Simulation summary

Q: What does DFT-r2SCAN give for monoclinic AgZn2 [C2/m, #12]?
A: The reflectance (λ = 450 nm) is 70 %, the reflectance (λ = 550 nm) is 63 %, the reflectance (λ = 633 nm) is 66 % and the reflectance (λ = 650 nm) is 68 %.

Task: estimate the DFT-r2SCAN result for Ti4GaSbN2 [P-6m2].
Answer: E_form -1.18 eV/atom

Q: What does r²SCAN+rVV10 give for LiCdSBr [P3m1]?
A: The Bader volume averaged over Li sites is 3.8 Å^3, the Bader volume averaged over Cd sites is 20.7 Å^3, the Bader volume averaged over S sites is 33.1 Å^3 and the Bader volume averaged over Br sites is 42.4 Å^3.

Task: estimate the DFT-r2SCAN result for monoclinic Sc8CoAg2 [C2/m, #12].
Answer: bare plasma frequency ωpl 1.34 eV, Fermi velocity vF (rms) 1.56 ×10⁵ m/s, ρ0λ product 47.5 ×10⁻¹⁶ Ω m², min. plasma freq. 1.13 eV, maximum plasma energy ħω_p 1.44 eV and resistivity × MFP along the best axis 41.7 ×10⁻¹⁶ Ω m²

Q: What does DFT-r2SCAN give for tetragonal RhIrIn4 [P4/mmm, #123]?
A: The elastic stiffness constant C11 is 206 GPa, the elastic stiffness constant C12 is 40.4 GPa, the elastic stiffness constant C13 is 79.1 GPa, the elastic stiffness constant C33 is 249 GPa, the elastic stiffness constant C44 is 40.6 GPa and the elastic stiffness constant C66 is 30.4 GPa.

Task: estimate the DFT-r2SCAN result for orthorhombic Zr5Si [Cmmm, #65].
Answer: Bader volume averaged over Zr sites 20.4 Å^3 and Bader volume averaged over Si sites 24.7 Å^3

Q: What does r²SCAN shifted to the HSE06 gap give for monoclinic Mg2CdO3 [Cc, #9]?
A: The lowest photon energy with direct absorption coefficient α_dir ≥ 1 μm⁻¹ is 3.29 eV, the computed offset of the absorption onset above the band gap is 0.09 eV, the lowest photon energy with direct absorption coefficient α_dir ≥ 10 μm⁻¹ is 3.91 eV, the direct-transition absorption coefficient α(589 nm) is 0.00 per μm and the photovoltaic efficiency limit of a 0.5 μm film from direct optical transitions is 2.3 %.

Task: estimate the DFT-r2SCAN result for hexagonal Mg4NiPtIn2 [P-6m2, #187].
Answer: n(In 5p) per atom summed over filled states 3.0 and indium 5p band centre (filled states only, Fermi level at zero) -2.77 eV

Q: What does r²SCAN+rVV10 give for tetragonal InSnSe [I4/mmm, #139]?
A: The Bader volume averaged over In sites is 21.4 Å^3, the Bader volume averaged over Sn sites is 26.8 Å^3 and the Bader volume averaged over Se sites is 29.5 Å^3.

Task: estimate the DFT-r2SCAN result for C15 YbIr2.
Answer: electronic DOS at the Fermi energy 1.95 per eV per atom

Task: estimate the DFT-r2SCAN result for tetragonal Pd8In2Bi [P4/mmm, #123].
Answer: lightness in the CIE L*a*b* color space 85, a* value -1, CIELAB yellow-blue coordinate b* 5 and C*ab 5

Q: What does r²SCAN+U+rVV10 give for triclinic VO(SeO3)·H2O [P-1, #2]?
A: The shear modulus of elasticity is 29.9 GPa, the Young's modulus of elasticity is 74.5 GPa, the Poisson coefficient is 0.25, the mass density is 3.66 g cm⁻³, the bulk modulus of elasticity is 42.4 GPa and the universal anisotropy factor AU is 3.5.
Measurements on VOSeO3(H2O) (phase not stated) find a density of 3.506 g/cm³ (298 K).

Task: estimate the DFT-r2SCAN result for tetragonal Ba2AgO4 [I4/mmm, #139] (remark: metallic, and in good metals electrons carry most of the heat).
Answer: electronic thermal conductivity from the Wiedemann–Franz law at 300 K 26 W/m-K, Pugh ratio (K/G) 2.05, longitudinal wave speed cL 5.04 km s⁻¹, shear-wave speed cs 2.74 km s⁻¹, vm 3.06 km s⁻¹, T_Debye 360 K and κL,min 0.92 W/m-K

Task: estimate the DFT-r2SCAN result for hexagonal HfTiSnC [P-6m2, #187].
Answer: ρλ along the worst axis 27.2 ×10⁻¹⁶ Ω m²

Task: estimate the r²SCAN with spin–orbit coupling result for monoclinic CsMgScSe3 [P2_1/m, #11].
Answer: spin splitting of the valence band 0.00 meV, k-linear spin-splitting coefficient of the valence band 0.00 eV Å, CB spin splitting 0.00 meV and linear spin-splitting coefficient of the conduction band 0.00 eV Å

Task: estimate the DFT-r2SCAN result for rhombohedral BaPdGe2 [R-3m, #166].
Answer: wavelength of the dip in reflectivity 440 nm and dip reflectance 36 %